## Ni adatom on Si-precovered (7.8 per nm²), Si-terminated NiSi₂(111), 1.15 nm² cell
rev-vdW-DF2 results
remark: this method missed its lab check on clean surfaces
formation energy relative to the Ni bulk phase: -0.35 eV
change in adsorption energy relative to the clean surface (positive = weaker binding): -0.07 eV

## diamond (C), nearest-neighbor Sn_C–O_C pair, in its lowest form at each charge
r2SCAN results
lowest principal elastic dipole moment at charge +1 and E_F = E_v (positive sign: defect expands the lattice): 34.1 eV
P_2 (principal elastic dipole components ordered P_1 ≤ P_2 ≤ P_3, positive = expansive), q = +1, E_F = E_VBM: 51.3 eV
largest elastic dipole eigenvalue at charge +1, Fermi energy at the valence-band maximum (positive if the lattice expands): 72.0 eV

## aqueous cleavage of the Si-C bond of SiH-CH2 at a corner of the cage Si4(CH2)6, whose other corners bear H (a cluster model of SiC) by F⁻, 3 further explicit waters, etchant at 1 mol/L, associative path
ωB97M-V/C-PCM//B3LYP-D4 results
remark: this method missed its lab check
reactant-complex free energy at 25 °C, referenced to the free reactants: 45.9 kJ/mol
ΔG of TS1 for Si-F bond formation at 25 °C with respect to the separate reactants: 126.3 kJ/mol
ΔG(INT) vs. separated reactants (adduct, 25 °C): 116.1 kJ/mol
Gibbs free energy of the product complex relative to the separated reactants at 25 °C: 31.4 kJ/mol

## VN (P6̄m2), Re_V
r2SCAN results
remark: not checked against measurements
solution energy of Re relative to bulk Re and bulk V: 2.19 eV

## dissociation of adsorbed H₂O₂ into adsorbed OOH and H on O-precovered Mo(110) (10.7 O atoms per nm²), 1.12 nm² cell
harmonic transition-state theory on r2SCAN+rVV10//rev-vdW-DF2 results
remark: the same calculation in rev-vdW-DF2 missed its lab check on clean surfaces' barriers; the layer has a lower arrangement that the search missed; any barrier to entering the layer is left out; only an estimate, as no saddle converged
log10(s_r) at 300 °C, with s_r the reactive sticking coefficient without blocking by the layer: -1.9

## transition state in the aqueous oxidation of the Si-Si bond of SiH2-Si on an edge of a ten-atom cage cut from silicon and capped with H, as on a (100) face (a cluster model of silicon) by H2O2 with HCl, 3 further explicit waters, etchant at 1 mol/L, its parts already together, one-step oxidation; at this point: 2 Si-O bonds form, Si-Si breaks, O-O breaks and 2 H transfers
ωB97M-V/SMD//B3LYP-D4 results
Wiberg bond index of the Si–Si bond to the leaving group: 0.80
intrinsic atomic orbital partial charge on the central silicon atom: 0.45 e
IAO atomic charge on the departing Si atom: 0.02 e
Wiberg index of the developing Si···O bond: 0.35

## bare TiN(100), ordered monolayer of the alkyne C8H6 (R-C≡CH → RCC* + ½ H2, R = phenyl), 3.2 molecules per nm², 2 per cell
rev-vdW-DF2 results
remark: this kind of calculation missed its lab check; such tilts were far too large
mean polar angle of the tail axes w.r.t. the surface normal: 53 deg

## α-Al2O3 (R-3c), interstitial Pt, charge +1, spin 1/2, about C1 symmetry, nucleus: O with 3 Al at 1.84 to 2.06 Å and 1 Pt at 2.05 Å, 2.05 Å from the atom with the most spin
HSE06 results
¹⁷O principal hyperfine coupling constant (smallest in magnitude): -25.0 MHz
principal component of A(¹⁷O) with the second-largest magnitude: -25.2 MHz
principal component of A(¹⁷O) with the largest absolute value: -74.7 MHz
core contribution to the ¹⁷O Fermi contact term: 12.8 MHz

## HfC (Fm3̄m), cleavage along the (111) plane, with a stepped cut in a cell of 6.56 × 6.56 Å at 60°
r2SCAN results
remark: not checked against measurements; r2SCAN probably overstates the clean faces' magnetism; may depend on the slab's thickness
ideal work of separation to form two relaxed surfaces in the most favorable configuration found with r2SCAN: 6.70 J m⁻²

## interstitial O near the interface of SiO2 on 4H-SiC(11-20), 0.6 Å into the amorphous SiO2 from interface 1, bonded to 2 Si at charge +2, bonded to 2 Si at charge -2, Fermi level at the VBM of 4H-SiC, against O2 molecules
HSE06 results
remark: one site in one model; its rebonding leaves an atom further out short of a bond; not converged with the cell's size; its depth differs with its charge; not checked against measurements
ΔH_f (q = -2): 3.42 eV

## β-Si3N4(0001) with 6.0 NH2 and 6.0 NH per nm², reaction N-H* + Zr(MeCp)2Me(OMe) → N-Zr(MeCp)2(OMe)* + CH4 (first ligand exchange), 1.50 nm² cell
transition-state theory on rev-vdW-DF2//r2SCAN+rVV10 results
remark: r2SCAN+rVV10 missed its lab check on barriers
log10 k for the surface reaction of the adsorbed reactant (k in s⁻¹, 100 °C): -7.8
log10 k for the surface reaction of the adsorbed reactant (k in s⁻¹, 200 °C): -3.5
log10 k for the surface reaction of the adsorbed reactant (k in s⁻¹, 300 °C): -0.8
log10 k for the surface reaction of the adsorbed reactant (k in s⁻¹, 400 °C): 1.2

## amorphous Ga-Zn mixed oxide with a molar Ga-to-Zn ratio of 5:1, Ga atom (bonded to 4 O at 1.79 to 1.95 Å), defect-free, quenched sample 3
r2SCAN results
remark: such values missed their lab check; a learned potential made the glass
⁷¹Ga quadrupolar coupling constant C_Q: 23.2 MHz
asymmetry η_Q of the quadrupole coupling tensor: 0.31

## Ru at the coincidence interface of Mo(110) with Ru(0001), substituting on the most open Mo site, one solute atom per 1.05 nm², matched at 15:16 surface cells, rotated by 24.7°, Ru strained by 3% and 0.9%
r2SCAN results
remark: not checked against measurements; an idealized interface, with no sites tried inside the Ru
E_seg vs. substitutional solute in bulk Mo (E_seg < 0: segregation favored): -0.34 eV

## interstitial-type O defect near the boundary of non-crystalline HfO₂ on non-crystalline InGaZn₄O₇, 0.5 Å into the amorphous InGaZn4O7 from interface 1, bonded to 2 O at charge +2, bonded to 2 Hf + 1 Zn at charge -2
HSE06 results
remark: one site in one model; the defect moves or rebonds away from this site
M_tot (spin) for charge state -1: 1 Bohr magnetons
O–Hf bond length, the shortest bond of the O atom, in charge state -1: 1.984 Å
IAO charge on the oxygen atom (q = -1): -0.87 e
Hirshfeld spin moment of the O atom carrying the most spin, charge state -1: 0.56 Bohr magnetons

## interfacial Mo at coincident Ru(0001)/TiN(001), substituting for Ru 1.0 Å from the interface plane, one solute atom per 1.01 nm², matched at 16:11 surface cells, rotated by 4.3°, TiN strained by 3.1% and -0.2%
r2SCAN results
remark: not checked against measurements; an idealized interface, with no sites tried inside the TiN
E_seg vs. substitutional solute in bulk Ru (E_seg < 0: segregation favored): -0.26 eV

## BN (F-43m), vacancy of B next to interstitial H, charge +1, spin 3/2, about C3v symmetry
PBEsol on HSE06 geometries results
remark: a state with opposed spins is lower; not HSE06's ground state; not a gapped ground state in this method
total net spin on boron atoms: 0.09 electrons
total net spin on hydrogen atoms: 0.05 electrons
total net spin on nitrogen atoms: 2.86 electrons

## one Cd atom on free-standing monolayer 1T-HfSe2 with two Se vacancies, one in each face and as close as they can be, where it lands
r2SCAN+rVV10 results
q_Bader(Cd): 0.01 e
nearest-neighbor Cd–Hf distance: 3.08 Å

## fluorine-terminated m-ZrO₂(1̄11) with a F surface density of 18.0 nm⁻², reaction Zr(acac)2* + F* + Hacac(g) → Zr(acac)3* + HF(g) at a top Zr atom (originally bonded to 6 F; already out on the surface, 6.4 Å from its lattice site), in a rebuilt form of the surface, 1.33 nm² cell
RPBE//r2SCAN+rVV10 results
remark: not checked against measurements; crowded by its periodic images; the surface has many rebuilt forms, and lower ones may exist; the surface is metastable, as it has a lower form
reaction energy for uptake of the ligand: 1.02 eV

## Sc/V co-substituted HfO₂ (monoclinic, P21/c) with cation fractions of 3.12% and 3.12%, respectively, stress-free, one quasi-random Hf30ScVO64 cell
LDA results
remark: not checked against measurements
shortest edge length of the pseudo-cubic unit cell: 5.036 Å
intermediate axis length of the pseudocubic unit cell: 5.129 Å
longest pseudocubic axis: 5.206 Å

## loss of one H atom from adsorbed CH₃CH(CH₃)OH to the Ru(0001) surface, leaving CH₃CH(CH₃)O* and H*, at a CH₃ precoverage of 5.9 per nm², 1.02 nm² cell
RPBE//rev-vdW-DF2 results
remark: any barrier to entering the layer is left out
transition-state energy referenced to the vapor-phase reactant: 1.07 eV

## Si-for-Ru substitution in amorphous Ru₅₀Zr₅₀, mean over sites
PBEsol on r2SCAN geometries results
remark: not checked against measurements; a learned potential made the glass
substitutional energy with respect to bulk silicon and bulk ruthenium: -1.19 eV

## gas-phase dissociation S(OEt)2 → S(OEt) + OEt
B2GP-PLYP-D3(BJ)//ωB97X-D3(BJ) results
remark: not checked against measurements; a structure keeps a stray imaginary mode
BDE(0 K): 2.64 eV

## bare WC(0001), ending in W, ordered monolayer of the carboxylic acid C13H26O2 (R-COOH → RCOO* + ½ H2, R = dodecyl), 4.55 molecules per nm², 1 per cell
optB88-vdW on rev-vdW-DF2 geometries results
remark: this kind of calculation missed its lab check; such changes were mostly too negative; noisy by about 0.05 eV; a carboxylate has bent over, and binds through its carbon too
coating-induced work function change: -0.52 eV

## a-SnO₂, reaction Sn-O + CH3OH → Sn-OCH3 + H-O of one molecule with one Sn-O bond, at the bond with the lowest transition state found
r2SCAN+rVV10 results
remark: barely checked against measurements; a learned potential made the glass; probably about 0.2 eV too low, to judge by coupled cluster on molecules; the search is unsure in glasses with a metal; the molecule may have easier ways to react; the attacked bond doesn't fully break; includes the molecule's move from another atom, where it may react more easily
E_TS − E(lowest state of the molecule beside the bond): 0.64 eV